{"compound": "LiMg2FeO4", "space_group": "I4/mmm", "method": "r²SCAN+U", "largest local moment [μB]": 3.93, "saturation magnetization [T]": 0.00, "ferromagnetic stabilization energy relative to the lowest competing magnetic order [meV per magnetic atom]": -188}
{"compound": "EuAsTe", "space_group": "Pnma", "method": "DFT (PBE)", "mean atomic volume [Å³/atom]": 27.6}
{"compound": "CsSO₃F", "space_group": "Cc, #9", "method": "HSE06 hybrid DFT", "calculated minimum direct energy gap [eV]": 7.16, "mass per unit volume [g/cm^3]": 3.25, "formation energy with respect to competing phases [meV/atom]": -113}
{"compound": "FeOBr", "space_group": "Pca21", "method": "r²SCAN+U+rVV10", "mean atomic volume [Å³/atom]": 21.8}